Q: What does DFT (r2SCAN) give for interstitial H in amorphous In-Ga-Zn oxide (In:Ga:Zn = 2:1:2) (charge -1, as a hydroxyl whose O is bonded to Ga at 2.10 Å, Zn at 2.14 Å, In at 2.19 Å, with the next O 2.26 Å from H) (remark: a learned potential made the glass; this method's wavenumbers just missed their lab check)?
A: The harmonic O-H stretch wavenumber is 3547 cm-1, the O-H bond length is 0.971 Å and the Bader charge of H is 0.53 e.

Task: estimate the DFT (r2SCAN) result for hydrogen interstitial defect in a-Sn-Zn-O, Sn/Zn = 2/1 (q = -1, hydroxyl site: O coordinated by Zn (2.14 Å), Sn (2.15 Å), Sn (2.40 Å), next O 1.84 Å away from H) (remark: a learned potential made the glass; this method's wavenumbers just missed their lab check).
Answer: harmonic O-H stretch wavenumber 3300 cm-1, O-H bond length 0.989 Å and Bader charge of H 0.62 e